Simulation summary

compound, system, theory, remark, result
non-crystalline InGaZnO₄, "In atom (bonded to 6 O; 3.59 Å from the defect) at an O vacancy (charge 0; the missing O was bonded to 2 Ga and 1 Zn; nearest metals Ga at 1.4 Å, Ga at 1.5 Å, Zn at 2.8 Å, In at 2.9 Å and In at 3.4 Å)", LAK on r2SCAN geometries, "such values missed their lab check, which had only other elements; a learned potential made the glass; includes a lasting rearrangement of the glass; the sign means little, as η is near 1", quadrupole coupling C_Q of ¹¹⁵In 171 MHz
amorphous oxide with a metal composition of In:Ga:Zn = 1:1:2, "In atom (bonded to 5 O at 2.05 to 2.19 Å), undefected host, quenched structure no. 3", DFT (r2SCAN), "such values missed their lab check, which had only other elements; a learned potential made the glass", quadrupole coupling C_Q of ¹¹⁵In 261 MHz; field-gradient asymmetry η 0.85